{"compound": "VPd5", "space_group": "Cmmm", "method": "DFT (r2SCAN)", "Vzz(V) [×10²¹ V/m²]": 2.20, "V quadrupolar asymmetry parameter ηQ": 0.41, "modulus of the vanadium nuclear quadrupole coupling e²Qq/h [MHz]": 2.77, "highest-frequency V NQR line [MHz]": 0.584}
{"compound": "monoclinic Br4CoKNa", "space_group": "P21/m", "method": "r2SCAN+U+rVV10", "Vzz(K) [×10²¹ V/m²]": -0.94, "K quadrupolar asymmetry parameter ηQ": 0.24, "modulus of the potassium nuclear quadrupole coupling e²Qq/h [MHz]": 1.38, "highest-frequency K NQR line [MHz]": 0.694, "Vzz(Na) [×10²¹ V/m²]": -0.41, "Na quadrupolar asymmetry parameter ηQ": 0.97}
{"compound": "orthorhombic Ge4Pd", "space_group": "Ccce", "method": "DFT (r2SCAN)", "Vzz(Pd) [×10²¹ V/m²]": -1.87, "Pd quadrupolar asymmetry parameter ηQ": 0.30, "modulus of the palladium nuclear quadrupole coupling e²Qq/h [MHz]": 29.8, "highest-frequency Pd NQR line [MHz]": 8.78, "Vzz(Ge) [×10²¹ V/m²]": -2.08, "Ge quadrupolar asymmetry parameter ηQ": 0.58}
{"compound": "tetragonal CdRb2SiTe4", "space_group": "I-42m", "method": "r2SCAN+rVV10", "Vzz(Rb) [×10²¹ V/m²]": 5.07, "Rb quadrupolar asymmetry parameter ηQ": 0.56, "modulus of the rubidium nuclear quadrupole coupling e²Qq/h [MHz]": 16.4, "highest-frequency Rb NQR line [MHz]": 8.60, "Vzz(Cd) [×10²¹ V/m²]": -4.33, "Cd quadrupolar asymmetry parameter ηQ": 0.00}
{"compound": "monoclinic CsI4LiMn", "space_group": "P21/m", "method": "r2SCAN+U+rVV10", "Vzz(Cs) [×10²¹ V/m²]": 1.61, "Cs quadrupolar asymmetry parameter ηQ": 0.97, "modulus of the cesium nuclear quadrupole coupling e²Qq/h [MHz]": 0.133, "highest-frequency Cs NQR line [MHz]": 0.026, "Vzz(Li) [×10²¹ V/m²]": 0.019, "Li quadrupolar asymmetry parameter ηQ": 0.59}
{"compound": "orthorhombic Ag3Ba2P4", "space_group": "Ibam", "method": "DFT (r2SCAN)", "Vzz(Ba) [×10²¹ V/m²]": -2.47, "Ba quadrupolar asymmetry parameter ηQ": 0.77, "modulus of the barium nuclear quadrupole coupling e²Qq/h [MHz]": 14.1, "highest-frequency Ba NQR line [MHz]": 7.70}
{"compound": "monoclinic CaMn5O24Sr7Ti3", "space_group": "Cm", "method": "r2SCAN+U", "Vzz(Ca) [×10²¹ V/m²]": -0.89, "Ca quadrupolar asymmetry parameter ηQ": 0.27, "modulus of the calcium nuclear quadrupole coupling e²Qq/h [MHz]": 0.882, "highest-frequency Ca NQR line [MHz]": 0.187}
{"compound": "triclinic CCuK2O7P", "space_group": "P-1", "method": "DFT (r2SCAN)", "Vzz(Cu) [×10²¹ V/m²]": -17.1, "Cu quadrupolar asymmetry parameter ηQ": 0.04, "modulus of the copper nuclear quadrupole coupling e²Qq/h [MHz]": 90.9, "highest-frequency Cu NQR line [MHz]": 45.5, "Vzz(C) [×10²¹ V/m²]": 2.75, "C quadrupolar asymmetry parameter ηQ": 0.59}
{"compound": "monoclinic C8H13ClN2O4Pd", "space_group": "P21/m", "method": "r2SCAN+rVV10", "Vzz(N) [×10²¹ V/m²]": -4.55, "N quadrupolar asymmetry parameter ηQ": 0.08, "modulus of the nitrogen nuclear quadrupole coupling e²Qq/h [MHz]": 2.25, "highest-frequency N NQR line [MHz]": 1.73, "Vzz(Cl) [×10²¹ V/m²]": -0.21, "Cl quadrupolar asymmetry parameter ηQ": 0.13}
{"compound": "tetragonal ordered LaTe0.8S0.2", "space_group": "I4/mmm", "method": "r2SCAN+rVV10", "Vzz(S) [×10²¹ V/m²]": -3.80, "S quadrupolar asymmetry parameter ηQ": 0.00, "modulus of the sulfur nuclear quadrupole coupling e²Qq/h [MHz]": 6.38, "highest-frequency S NQR line [MHz]": 3.19}
{"compound": "Sr6CrRu2O12", "space_group": "C2/m", "method": "r2SCAN+U", "Vzz(Cr) [×10²¹ V/m²]": -1.71, "Cr quadrupolar asymmetry parameter ηQ": 0.04, "modulus of the chromium nuclear quadrupole coupling e²Qq/h [MHz]": 6.21, "highest-frequency Cr NQR line [MHz]": 3.11, "Vzz(Ru) [×10²¹ V/m²]": -2.21, "Ru quadrupolar asymmetry parameter ηQ": 0.13}
{"compound": "tetragonal Al2Cu4FeZn", "space_group": "P4/mmm", "method": "DFT (r2SCAN)", "Vzz(Fe) [×10²¹ V/m²]": -3.83, "Fe quadrupolar asymmetry parameter ηQ": 0.00, "Vzz(Cu) [×10²¹ V/m²]": -1.99, "Cu quadrupolar asymmetry parameter ηQ": 0.06, "modulus of the copper nuclear quadrupole coupling e²Qq/h [MHz]": 10.6, "highest-frequency Cu NQR line [MHz]": 5.31}
{"compound": "monoclinic AcHS2", "space_group": "P21/c", "method": "r2SCAN+rVV10", "Vzz(Ac) [×10²¹ V/m²]": -16.6, "Ac quadrupolar asymmetry parameter ηQ": 0.72, "Vzz(H) [×10²¹ V/m²]": 2.12, "H quadrupolar asymmetry parameter ηQ": 0.04, "modulus of the hydrogen nuclear quadrupole coupling e²Qq/h [MHz]": 0.147, "highest-frequency H NQR line [MHz]": 0.112}
{"compound": "orthorhombic FeTiZr", "space_group": "Imma", "method": "DFT (r2SCAN)", "Vzz(Zr) [×10²¹ V/m²]": 2.50, "Zr quadrupolar asymmetry parameter ηQ": 0.31, "modulus of the zirconium nuclear quadrupole coupling e²Qq/h [MHz]": 10.6, "highest-frequency Zr NQR line [MHz]": 3.13, "Vzz(Ti) [×10²¹ V/m²]": -1.94, "Ti quadrupolar asymmetry parameter ηQ": 0.67}
{"compound": "orthorhombic Pd6Pt2Sb", "space_group": "Immm", "method": "DFT (r2SCAN)", "Vzz(Sb) [×10²¹ V/m²]": 5.26, "Sb quadrupolar asymmetry parameter ηQ": 0.33, "modulus of the antimony nuclear quadrupole coupling e²Qq/h [MHz]": 69.1, "highest-frequency Sb NQR line [MHz]": 20.3}
{"compound": "cubic F6RhSr", "space_group": "Fm-3m", "method": "DFT (r2SCAN)", "Vzz(Sr) [×10²¹ V/m²]": -3.36, "Sr quadrupolar asymmetry parameter ηQ": 0.00, "modulus of the strontium nuclear quadrupole coupling e²Qq/h [MHz]": 24.8, "highest-frequency Sr NQR line [MHz]": 4.13, "Vzz(Rh) [×10²¹ V/m²]": -27.0, "Rh quadrupolar asymmetry parameter ηQ": 0.00}